Computed values

When the gas-phase dissociation InMe2(Me-amd)⁻ (rearranged) → InMe(Me-amd)⁻ + CH3 (Me-amd: N,N'-dimethylacetamidinato) is calculated with ωB97M-V//ωB97X-D3(BJ) (remark: not checked against measurements; the ion is at best metastable), the reaction energy for dissociation at 0 K is 1.24 eV. When the gas-phase dissociation Si(NH2)2⁺ → Si(NH2) + NH2⁺ is calculated with ωB97M-V//ωB97X-D3(BJ) (remark: not checked against measurements), the reaction energy for dissociation at 0 K is 7.16 eV. When the gas-phase dissociation AlMe(OH)2⁺ → AlMe(OH)⁺ + OH is calculated with ωB97M-V//ωB97X-D3(BJ) (remark: not checked against measurements), the reaction energy for dissociation at 0 K is 2.29 eV. When the gas-phase dissociation GaMe(SMe)⁻ → Ga(SMe) + CH3⁻ is calculated with ωB97M-V//ωB97X-D3(BJ) (remark: not checked against measurements), the reaction energy for dissociation at 0 K is 2.74 eV. We ran ωB97M-V//ωB97X-D3(BJ) on the gas-phase dissociation MoCl4(OEt)⁻ → MoCl3(OEt)⁻ + Cl (remark: not checked against measurements; far from the other functionals) and found that its reaction energy for dissociation at 0 K is 3.55 eV. When the reaction CF3I⁺(g) → CF3⁺(g) + I(g) is calculated with ωB97M-V//ωB97X-D3(BJ) (remark: not checked against measurements), the reaction energy for dissociation at 0 K is 1.03 eV. We ran ωB97M-V//ωB97X-D3(BJ) on the gas-phase dissociation GaBr3(NHMe2)⁺ → GaBr3⁺ + HNMe2 (remark: not checked against measurements) and found that its reaction energy for dissociation at 0 K is 2.63 eV. When the gas-phase dissociation RhCp(py)⁻ (rearranged) → RhCp⁻ + pyridine (py: pyridine) is calculated with ωB97M-V//ωB97X-D3(BJ) (remark: not checked against measurements), the reaction energy for dissociation at 0 K is 1.90 eV. We ran ωB97M-V//ωB97X-D3(BJ) on the reaction ZnBr⁺(g) → Zn(g) + Br⁺(g) (remark: not checked against measurements) and found that its reaction energy for dissociation at 0 K is 4.61 eV. We ran ωB97M-V//ωB97X-D3(BJ) on the gas-phase dissociation Cu(NEtMe)⁺ → Cu + NEtMe⁺ (rearranged) (remark: not checked against measurements) and found that its reaction energy for dissociation at 0 K is 0.49 eV. We ran ωB97M-V//ωB97X-D3(BJ) on the gas-phase dissociation GaH3(NHMe2)⁺ (in loosely held pieces) → GaH2(NHMe2)⁺ + H (remark: not checked against measurements) and found that its reaction energy for dissociation at 0 K is 0.78 eV. When anion dissociation (SbO2Br⁻ → SbO2⁻ + Br, gas phase) is calculated with ωB97M-V//ωB97X-D3(BJ) (remark: not checked against measurements), the reaction energy for dissociation at 0 K is 1.86 eV. When the fragmentation pathway [NbOBr2]⁺ → NbOBr + [Br]⁺ (gas phase) is calculated with ωB97M-V//ωB97X-D3(BJ) (remark: not checked against measurements), the reaction energy for dissociation at 0 K is 7.17 eV. When the gas-phase dissociation CoEt(CO)3⁺ → Co(CO)3 + C2H5⁺ is calculated with ωB97M-V//ωB97X-D3(BJ) (remark: not checked against measurements; the double hybrid and the other functionals disagree), the reaction energy for dissociation at 0 K is 2.87 eV. We ran ωB97M-V//ωB97X-D3(BJ) on the gas-phase dissociation SnH2(OMe)2⁺ → SnH2(OMe)⁺ + OCH3 (remark: not checked against measurements) and found that its reaction energy for dissociation at 0 K is 1.47 eV. When the gas-phase dissociation Mo(iPr)F5⁻ → MoF5⁻ + iPr is calculated with ωB97M-V//ωB97X-D3(BJ) (remark: not checked against measurements), the reaction energy for dissociation at 0 K is 1.12 eV.